First-principles data

Within r2SCAN+rVV10 shifted to the HSE06 gap, DyTb<sub>2</sub>Cs<sub>3</sub>Te<sub>6</sub> (space group No. 12) (remark: 4f levels left out) is found to have a calculated blueshift of the absorption onset from the bandgap of 0.91 eV, a threshold energy for direct absorption of 10 per micrometer of 2.86 eV, a direct absorption coefficient at 589 nm of 0.00 per μm and an ideal PCE at 0.5 μm absorber thickness (direct transitions only) of 4.6 %.
Within DFT (r2SCAN), ordered Sr<sub>0.25</sub>Ca<sub>0.75</sub> (space group No. 25) is found to have a spontaneous magnetization of 0.005 T and a degree of spin polarisation at the Fermi energy of -29 %.
Within DFT (r2SCAN), GaTa<sub>5</sub>P<sub>2</sub> (space group No. 140) is found to have a calculated bandgap energy of 0.00 eV.
Within r2SCAN+rVV10, C<sub>10</sub>H<sub>24</sub>Ga<sub>2</sub>I<sub>6</sub>P<sub>2</sub> (space group No. 2) is found to have a gallium 4s occupation number per atom of 1.1, a barycentre of the filled part of the Ga 4s band referenced to the valence band edge E<sub>v</sub> of -6.75 eV, a gallium 4p occupation number per atom of 1.9, a carbon 2p occupation number per atom of 3.4, a phosphorus 3p occupation number per atom of 2.9 and a hydrogen 1s occupation number per atom of 0.7.
Within DFT (r2SCAN), BaSrMnCu2As2O2 (space group I4mm) is found to have a Ba-site V<sub>zz</sub> of -5.16 ×10²¹ V/m², an asymmetry parameter η of the Ba EFG tensor of 0.00, a Ba NQCC (absolute value) of 29.4 MHz, a highest nuclear quadrupole resonance frequency of barium of 14.7 MHz, a Sr-site V<sub>zz</sub> of 0.25 ×10²¹ V/m² and an asymmetry parameter η of the Sr EFG tensor of 0.00.
ScMg2Ir2 (space group Cmmm) was studied in DFT (r2SCAN), where its scandium 3d occupation number per atom equals 1.9, its occupied Sc 3d band centre relative to E<sub>F</sub> equals -2.54 eV, its iridium 5d occupation number per atom equals 8.4 and its occupied Ir 5d band centre relative to E<sub>F</sub> equals -2.40 eV.
Pt<sub>8</sub>Y<sub>3</sub>Sr (space group No. 156) was studied in DFT (r2SCAN), where its DOS at the Fermi level (SOC included) equals 0.58 per eV per atom.
Within DFT (r2SCAN), ZnFeTa<sub>4</sub> (space group No. 124) is found to have an enthalpy of formation of -0.02 eV/atom.
CrHfC (space group No. 189) was studied in DFT (r2SCAN), where its real relative permittivity (n² − k²) at 633 nm equals 15 and its ε<sub>2</sub> at 633 nm equals 32.
Pt<sub>3</sub>Pd (space group No. 139) was studied in DFT (r2SCAN), where its mean Pd spin magnetic moment including the spin polarization it induces equals 0.25 μB.
Within DFT (r2SCAN), Sn<sub>2</sub>Au (space group No. 58) (remark: metallic, and in good metals electrons carry most of the heat) is found to have an electronic thermal conductivity at 300 K from the Wiedemann–Franz law (PBEsol) of 46 W/(m·K), a B/G of 3.94, a longitudinal speed of sound of 3.13 km/s, a shear sound velocity of 1.36 km/s, a Debye velocity of 1.54 km/s, a Debye temperature T<sub>D</sub> of 156 K and a κ<sub>L</sub>,min of 0.38 W/(m·K).
Within DFT (r2SCAN), the 119Sn Mössbauer parameters of SnY<sub>6</sub>P<sub>2</sub>Se<sub>3</sub> (space group No. 12) is found to have a Sn Mössbauer shift δ (w.r.t. CaSnO<sub>3</sub> or SnO<sub>2</sub>) of 1.92 mm/s, a Sn quadrupole splitting of -0.17 mm/s, a Sn-site V<sub>zz</sub> of 1.91 ×10²¹ V/m² and an asymmetry parameter η of the Sn EFG tensor of 0.66.